According to DFT-HSE06, a boron–phosphorus defect pair (B(Si)–P(Si)) in beta-silicon nitride (charge -1, spin 1/2, about C1 symmetry, nucleus: Si with 4 N at 1.75 to 1.79 Å, 2.52 Å from the atom with the most spin) (remark: this charge is never the stable one; the isotropic part lacks core polarization) has an eigenvalue of A(²⁹Si) closest to zero of 7.74 MHz, an intermediate-magnitude principal value of the ²⁹Si hyperfine tensor of 8.01 MHz and a largest-magnitude principal component of A(²⁹Si) of -23.8 MHz.

At the DFT-HSE06 level, a tin–silicon defect pair (Sn(Si)–Si(i)) in silicon-I (charge +1, spin 1/2, about Cs symmetry, nucleus: Si with 4 Si at 2.35 to 2.44 Å and 1 Sn at 2.68 Å, 2.43 Å from the atom with the most spin, mean of 2 alike) (remark: this charge is never the stable one; the isotropic part lacks core polarization) shows an eigenvalue of A(²⁹Si) closest to zero of -34.8 MHz, an intermediate-magnitude principal value of the ²⁹Si hyperfine tensor of -35.0 MHz and a largest-magnitude principal component of A(²⁹Si) of -44.9 MHz.